Computed values

Formula & Case & Theory & net spin within the atom's Voronoi cell [electrons] \\
\hline
4H-SiC & complex of a boron atom occupying a silicon lattice site and an interstitial hydrogen atom, 4H polytype, charge -1, spin 1/2, on the hexagonal site of Si, about C3v symmetry, nucleus: C with 4 Si at 1.88 to 1.91 Å, 4.33 Å from the atom with the most spin, mean of 3 alike & r2SCAN on HSE06 geometries & 0.017 \\